Computed values

Crystal, Symmetry, Case, Method, Remark, Result
InGaZnO4 (amorphous), -, "reaction In-O + H2O → In-OH + H-O of one molecule with one In-O bond, minimum encountered when sampling such bonds", r2SCAN+rVV10, "barely checked against measurements; a learned potential made the glass; probably about 0.2 eV too low, to judge by coupled cluster on molecules; the search is unsure in glasses with a metal; the molecule may have easier ways to react; the attacked bond doesn't fully break", transition-state energy (relative to the free gas and the empty glass) -0.21 eV
cubic CoSi, "P2_13, #198", "F in an interstitial position, HF and H2 partial pressures of 1 bar each, compound formation neglected", RPBE on rescaled r2SCAN geometries, not checked against measurements, log10 of the solubility in F atoms per host atom (100 °C) -80.3; log10 of the solubility in F atoms per host atom (400 °C) -46.6; log10 of the solubility in F atoms per host atom (800 °C) -30.9
the reaction SiHOC(CF3)(CHC(CF3)(O))* → hfac* + SiH* on Rh(111), -, hfac: hexafluoroacetylacetonate, rev-vdW-DF2, not checked against measurements, reaction energy (each species adsorbed separately) 0.27 eV
Si-O cleavage by aqueous OH⁻ etchant in a SiF3-OB(OH)2 cluster model of BSG (borosilicate glass), -, "3 added explicit waters, c(etchant) = 1 mol/L, associative path instead of the lowest path located", PBE0-D3(BJ)/SMD//B3LYP-D4, this method missed its lab check, Gibbs energy barrier at 25 °C (largest rise from the reactants or any minimum reached first) 60.8 kJ/mol
the gas-phase dissociation GeH2(tBu)⁻ → GeH2 + tBu⁻, -, -, ωB97M-V//ωB97X-D3(BJ), not checked against measurements, dissociation energy at 0 K 3.45 eV
hydrolysis of the Si–O bond in the SiO2 cluster model Si(OH)3-OSi(OH)3 by H2O in aqueous solution, -, "no further explicit waters, etchant at 1 mol/L, associative path", DLPNO-CCSD(T)/CBS//B3LYP-D4 plus ωB97M-V/SMD solvation, this method missed its lab check, "Gibbs energy of the reactant complex relative to the separated reactants (25 °C) 4.3 kJ/mol; Gibbs energy of the first transition state relative to the separated reactants (Si-O forms, 25 °C) 100.5 kJ/mol; Gibbs energy of the intermediate relative to the separated reactants (adduct, 25 °C) 96.2 kJ/mol; Gibbs energy of the second transition state relative to the separated reactants (Si-O breaks and H transfer, 25 °C) 143.8 kJ/mol; Gibbs energy of the product complex relative to the separated reactants (25 °C) 28.7 kJ/mol"
4H-SiC, P63mc, "P on Si's site next to interstitial C, 4H polytype, charge 0, Cs symmetry, local vibrational mode: the 3rd highest of 4, mostly of atoms other than the defect's C and P, in a phonon gap", DFT-r2SCAN, "its lab check passed, but had no case like this", harmonic wavenumber 721 cm-1
bare (110) face of RuAl, -, "surface Ru atom (bonded to H, 6 Al and 4 Ru, and to C and Al of the adsorbate; 0.2 Å above the adsorbate-free surface's top heavy atom) beside intact adsorbed AlEt3, adsorption density 1.00 nm⁻²", RPBE ΔSCF on r2SCAN+rVV10 geometries, "its lab check passed, but had no case like this", core-level Ru 3d5/2 binding-energy shift (relative to the substrate's own line) 0.15 eV